[DFT (PBEsol)] (001)-oriented tetragonal HfTaGe surface (No. 129), 22.2 Å film: surface energy = 2.30 J/m2
[PET-OMAD-S (machine-learned potential)] (112̄0)-oriented trigonal In₂Ga₂P₃As surface (No. 156), 10.1 Å film: surface energy = 0.55 J/m2
[r2SCAN+SOC] SrGeF6 (Fm-3m), (110) surface, 11.9 Å film: surface energy = 0.57 J/m2
[HISS] (100)-oriented monoclinic Ir₂Ni₈Zn surface (No. 12), 12.2 Å film (remark: doubtful: it includes the strain energy of another functional's geometry): surface energy = -0.82 J/m2
[hybrid DFT (HSE06)] Nb4W2Mo3 (P-3m1), (11-20) surface, 4.5 Å film (remark: doubtful: it includes the strain energy of another functional's geometry): surface energy = 3.02 J/m2
[PET-OMat-S (machine-learned potential)] (010)-oriented orthorhombic perovskite bismuth indate surface (No. 33), 11.3 Å film: surface energy = 0.80 J/m2
[DFT (PBEsol)] (110)-oriented orthorhombic MgScZr₂ surface (No. 25), 5.1 Å film: surface energy = 1.33 J/m2
[DFT (r2SCAN)] (110)-oriented tetragonal Sr₄CaO₅ surface (No. 87), 11.3 Å film: surface energy = 1.01 J/m2
[MACE-MPA-0 (machine-learned potential)] (110)-oriented orthorhombic InGeI₃ surface (No. 63), 4.1 Å film (remark: doubtful: the cell's symmetry or starting geometry may have kept it from a lower structure): surface energy = 0.17 J/m2
[DFT (r2SCAN)] (100)-oriented monoclinic In₈Sn₃ surface (No. 12), 15.3 Å film (remark: doubtful: the cells may differ in a second way, such as a distortion that only some of them made, so their differences needn't come from the stated change): surface energy = 0.34 J/m2
[PET-MAD-S 1.6 (machine-learned potential)] Sc4Ru2ZnGa (R-3m), (11-20) surface, 4.6 Å film: surface energy = 1.47 J/m2
[r2SCAN+SOC] Pd2Cu2Sn (C2/m), (100) surface, 12.6 Å film (remark: doubtful: it includes the strain energy of another functional's geometry): surface energy = 1.18 J/m2